Calculated properties

Calculations on a Br atom (bonded to Si, and to Hf of the surface; one of 2 alike) of intact adsorbed SiBr4 on hydroxylated monoclinic HfO2(-111), with 2.3 terminal OH and 2.3 bridging OH per nm² (coverage 0.76 per nm²) with r2SCAN ΔSCF on r2SCAN+rVV10 geometries (remark: its lab check passed, but had no case like this; partly dissociated, with a bond stretched by over 18%; at best metastable, as a reacted form is lower) yield a Br 3d5/2 core ionization energy (relative to the vacuum level of the surface with no adsorbate, calibrated using one experimental peak) of 74.09 eV. Calculations on a 6-layer stack of BN in Ab Bc Ab Ca Bc Ca stacking (bottom-up stacking notation, uppercase anions) with rev-vdW-DF2 (remark: not checked against measurements) yield a Δz between the facing atomic planes of layers 1 and 2 (bottom layer = 1) of 3.272 Å, a Δz between the facing atomic planes of layers 2 and 3 (bottom layer = 1) of 3.261 Å, a Δz between the facing atomic planes of layers 3 and 4 (bottom layer = 1) of 3.260 Å, a Δz between the facing atomic planes of layers 4 and 5 (bottom layer = 1) of 3.258 Å and a Δz between the facing atomic planes of layers 5 and 6 (bottom layer = 1) of 3.269 Å.